monoclinic ZrPO4F (C2/c) / r2SCAN shifted to the HSE06 gap / long-wavelength refractive index 1.68 / optical dielectric constant 2.82 / refractive index at 589 nm 1.70 / long-wavelength birefringence 0.092 / double refraction for 589 nm light 0.101 / Abbe number 47